Hf₃TiCr₂Si₄ (space group #38), +2% uniaxial strain along [100] | HSEsol+SOC | density of electronic states g(E) within roughly 0.2 eV on either side of the Fermi level 0.247 states/eV per atom
VHg (space group #221) | vdW-DF-cx (remark: not the ground state) | density of electronic states g(E) within roughly 0.2 eV on either side of the Fermi level 1.519 states/eV per atom | average electron speed at the Fermi level 2.686 10⁵ m/s | spin polarisation in the vicinity of the Fermi level 30.46 % | highest spin moment of any atom 2.118 μ_B
Ti₅Rh (space group #12), +1.12% shear strain between [001] and [010] | r2SCAN | density of electronic states g(E) within roughly 0.2 eV on either side of the Fermi level 1.331 states/eV per atom | elastic strain energy 0.417 meV per atom | τ 0.739 GPa
Nb₅Se₄ (space group #87), +1.5% shear strain between [001] and [100] | r2SCAN | density of electronic states g(E) within roughly 0.2 eV on either side of the Fermi level 0.516 states/eV per atom | elastic strain energy 1.010 meV per atom | τ 1.129 GPa
Ba₂Cd₄InSi₃ (space group #115) | AM05 | density of electronic states g(E) within roughly 0.2 eV on either side of the Fermi level 0.289 states/eV per atom
PtMo₂Se₂Te₄ (space group #187) | LDA | density of electronic states g(E) within roughly 0.2 eV on either side of the Fermi level 0.381 states/eV per atom
BaRh₂Sn (space group #194) | HSE06 | density of electronic states g(E) within roughly 0.2 eV on either side of the Fermi level 0.320 states/eV per atom | E − E(R3̄m) 0.09 meV per atom
Mg₃TiRh₄ (space group #123), +3.6% uniaxial strain along [001] | PBEsol | density of electronic states g(E) within roughly 0.2 eV on either side of the Fermi level 0.389 states/eV per atom | uniaxial stress (+ tensile, − compressive) 4.884 GPa
Rh₄Cu₃Ag₂ (space group #44) | vdW-DF | density of electronic states g(E) within roughly 0.2 eV on either side of the Fermi level 1.218 states/eV per atom
Ti4N3O (space group Cmmm) | MGGAC | density of electronic states g(E) within roughly 0.2 eV on either side of the Fermi level 0.382 states/eV per atom
MnS₂ (space group #186) | optB88-vdW | density of electronic states g(E) within roughly 0.2 eV on either side of the Fermi level 0.464 states/eV per atom | spin polarisation in the vicinity of the Fermi level -12.67 % | highest spin moment of any atom 2.826 μ_B; vs measured: MnS2 (Pa-3): ordered moment = 5 μB (for Mn, 4.2 K)
Zr₃NbCN₃ (space group #38) | r2SCAN | density of electronic states g(E) within roughly 0.2 eV on either side of the Fermi level 0.310 states/eV per atom | G_VRH 167.3 GPa | polycrystalline Young's modulus (Hill) 414.3 GPa | νH 0.238 | longitudinal wave velocity of the polycrystalline aggregate 8.163 km s⁻¹ | polycrystalline transverse sound velocity 4.785 km s⁻¹
Y₄Rh₂Co₂BC (space group #139) | TM | density of electronic states g(E) within roughly 0.2 eV on either side of the Fermi level 0.514 states/eV per atom | spin polarisation in the vicinity of the Fermi level -14.28 % | highest spin moment of any atom 0.747 μ_B
ZrTi₂W (space group #123) | PBEsol | density of electronic states g(E) within roughly 0.2 eV on either side of the Fermi level 1.545 states/eV per atom | average electron speed at the Fermi level 3.116 10⁵ m/s
ScSb (space group #194), started as NiAs type | HISS | density of electronic states g(E) within roughly 0.2 eV on either side of the Fermi level 0.113 states/eV per atom | G_VRH 46.41 GPa | polycrystalline Young's modulus (Hill) 115.0 GPa | relative energy (rocksalt phase = 0) -11.33 meV per atom | νH 0.239 | longitudinal wave velocity of the polycrystalline aggregate 5.026 km s⁻¹
NbAu5 (space group Cmmm), -1% biaxial strain in the (001) plane | r²SCAN+SOC | density of electronic states g(E) within roughly 0.2 eV on either side of the Fermi level 0.826 states/eV per atom | elastic strain energy 0.947 meV per atom | mean in-plane stress σ∥ (positive = tensile) -0.796 GPa
Mg7Tl (space group P-6m2) | HSE06 (remark: doubtful: the k-mesh, or the interpolation on it, may be too coarse) | density of electronic states g(E) within roughly 0.2 eV on either side of the Fermi level 0.292 states/eV per atom
Fe₅RhNi₂ (space group #139) | PBEsol | density of electronic states g(E) within roughly 0.2 eV on either side of the Fermi level 1.174 states/eV per atom | highest spin moment of any atom 2.609 μ_B
LaPdCuLi (space group #160) | r2SCAN | density of electronic states g(E) within roughly 0.2 eV on either side of the Fermi level 0.455 states/eV per atom | average electron speed at the Fermi level 4.639 10⁵ m/s
Ca₂Cu₅Al₂ (space group #123) | r2SCAN (remark: doubtful) | density of electronic states g(E) within roughly 0.2 eV on either side of the Fermi level 0.475 states/eV per atom
HfZrVN₂ (space group #8) | r2SCAN | density of electronic states g(E) within roughly 0.2 eV on either side of the Fermi level 0.390 states/eV per atom
MoSn₂Se₃Te₃ (space group #156) | rev-vdW-DF2 | density of electronic states g(E) within roughly 0.2 eV on either side of the Fermi level 0.389 states/eV per atom
Nb6CuP2 (space group P-62m) | TM | density of electronic states g(E) within roughly 0.2 eV on either side of the Fermi level 0.806 states/eV per atom
AuPd₃ (space group #65) | MS0 | density of electronic states g(E) within roughly 0.2 eV on either side of the Fermi level 1.406 states/eV per atom | average electron speed at the Fermi level 2.947 10⁵ m/s
Ni₄Ge (space group #2) | PBEsol | density of electronic states g(E) within roughly 0.2 eV on either side of the Fermi level 1.091 states/eV per atom
ZrCu₄Zn (space group #216) | PBEsol | density of electronic states g(E) within roughly 0.2 eV on either side of the Fermi level 0.273 states/eV per atom | G_VRH 66.22 GPa | polycrystalline Young's modulus (Hill) 173.4 GPa | elastic constant C11 215.7 GPa | elastic constant C12 119.9 GPa | elastic constant C44 82.26 GPa
AlB₃N₃Sb (space group #187), on the lattice of AlB3N3As | r²SCAN+rVV10 | density of electronic states g(E) within roughly 0.2 eV on either side of the Fermi level 0.102 states/eV per atom
A15 V₃Au (space group #223), +1% uniaxial strain along [110] | r2SCAN | density of electronic states g(E) within roughly 0.2 eV on either side of the Fermi level 1.595 states/eV per atom | elastic strain energy 0.741 meV per atom | uniaxial stress (+ tensile, − compressive) 1.783 GPa
Ti₂S₃ (space group #148) | r²SCAN+D3(BJ)-ATM | density of electronic states g(E) within roughly 0.2 eV on either side of the Fermi level 0.567 states/eV per atom
W5Cr4 (space group I4/mmm) | PBEsol | density of electronic states g(E) within roughly 0.2 eV on either side of the Fermi level 0.572 states/eV per atom
NpRh₂Ge₂ (space group #139), +1.5% biaxial strain in the (110) plane, other dimensions held | r2SCAN | density of electronic states g(E) within roughly 0.2 eV on either side of the Fermi level 0.531 states/eV per atom | spin polarisation in the vicinity of the Fermi level 20.19 % | highest spin moment of any atom 3.935 μ_B
Ti₄MoCo (space group #65) | HISS+SOC | density of electronic states g(E) within roughly 0.2 eV on either side of the Fermi level 0.849 states/eV per atom